Calculated properties

crystal  case  functional  remark  NQCC C_Q for ¹⁷O [MHz]
amorphous InGaZnO$_4$ generated with a cooling rate of 270 K/ps  O atom (bonded to 1 In, 1 Ga and 1 Zn; 2.72 Å from the defect) at interstitial H (charge +1; as a hydroxyl; nearest metals Zn at 2.5 Å, In at 2.8 Å, In at 2.8 Å, Ga at 3.0 Å and In at 3.1 Å)  LAK on r²SCAN geometries  such values missed their lab check; a learned potential made the glass  4.46